Computed values

ordered Hf$_{0.25}$Zr$_{0.75}$O$_2$ (P1, #1) / r²SCAN / percent change in lattice parameter a per 1% change in volume: 0.29 / per cent change in b-axis length for a unit-cell volume change of 1 per cent: 0.35 / percent change in lattice parameter c per 1% change in volume: 0.37
calcium magnesium arsenide (CaMg$_2$As$_2$) (P$\bar{3}$m1, #164) / r²SCAN / percent change in lattice parameter a per 1% change in volume: 0.30 / percent change in lattice parameter c per 1% change in volume: 0.40